Q: What does r2SCAN meta-GGA give for Eu2RuRh4B4 (#69)?
A: The formation enthalpy is -0.65 eV/atom.

Task: estimate the r2SCAN meta-GGA result for Na2TbHoS4 (#10).
Answer: formation enthalpy -2.15 eV/atom

Task: estimate the r2SCAN+U+rVV10 result for CsTlCuCl6 (C2).
Answer: formation enthalpy -1.14 eV/atom

Task: estimate the r2SCAN meta-GGA result for Ta2Nb (P-3m1).
Answer: formation enthalpy -0.01 eV/atom

Task: estimate the r2SCAN meta-GGA result for Tl4Ba3O9 (#146).
Answer: formation enthalpy -1.57 eV/atom

Task: estimate the r2SCAN+rVV10 result for Cs2LaPrSe4 (#10).
Answer: formation enthalpy -2.06 eV/atom

Task: estimate the r2SCAN meta-GGA result for SrLa2TeO7 (P21/c).
Answer: formation enthalpy -2.85 eV/atom

Q: What does r2SCAN+rVV10 give for InBi2 (#139)?
A: The formation enthalpy is 0.11 eV/atom.

Q: What does r2SCAN meta-GGA give for ZnTiSb2O6 (P1)?
A: The formation enthalpy is -1.96 eV/atom.

Task: estimate the r2SCAN meta-GGA result for Mn3FeS4 (#215).
Answer: formation enthalpy -0.89 eV/atom

Q: What does r2SCAN meta-GGA give for CeNpS3 (#62)?
A: The formation enthalpy is -2.30 eV/atom.

Task: estimate the r2SCAN meta-GGA result for EuSb2O6 (#162).
Answer: formation enthalpy -2.06 eV/atom

Q: What does r2SCAN meta-GGA give for K2RuCl2F4 (C2/m)?
A: The formation enthalpy is -2.23 eV/atom.

Task: estimate the r2SCAN meta-GGA result for Sc5Rh4Cu (#123).
Answer: formation enthalpy -0.91 eV/atom

Q: What does r2SCAN meta-GGA give for KScO2 (P63/mmc)?
A: The formation enthalpy is -3.02 eV/atom.

Task: estimate the r2SCAN meta-GGA result for La2RuOsP2O2 (#115).
Answer: formation enthalpy -2.17 eV/atom

Q: What does r2SCAN meta-GGA give for HfTaAl2 (#123)?
A: The formation enthalpy is -0.32 eV/atom.

Q: What does r2SCAN+rVV10 give for Tl3LaEr2Te6 (C2/m)?
A: The formation enthalpy is -1.25 eV/atom.

Task: estimate the r2SCAN meta-GGA result for La5Si3O (#193).
Answer: formation enthalpy -1.25 eV/atom

Q: What does r2SCAN meta-GGA give for ScMnCoB2 (#119)?
A: The formation enthalpy is -0.53 eV/atom.

Task: estimate the r2SCAN meta-GGA result for Y4N2S3 (#15).
Answer: formation enthalpy -2.19 eV/atom

Q: What does r2SCAN+U give for Tl2AgCu2F7 (#139)?
A: The formation enthalpy is -1.77 eV/atom.

Q: What does r2SCAN meta-GGA give for LaYCu2Ge2 (#164)?
A: The formation enthalpy is -0.76 eV/atom.

Task: estimate the r2SCAN meta-GGA result for ScAuSi (#11).
Answer: formation enthalpy -0.79 eV/atom